Calculated properties

At the binary-encounter-Bethe (BEB) theory on G0W0 levels//ωB97X-D3(BJ) level, gaseous SiCl3(OCH2CF3) (name: trichloro(2,2,2-trifluoroethoxy)silane) (remark: not checked against measurements) shows a total electron-impact ionization cross section at 200 eV of 16.7 Å², a total electron-impact ionization cross section at 500 eV of 10.2 Å² and a total electron-impact ionization cross section at 1000 eV of 6.30 Å².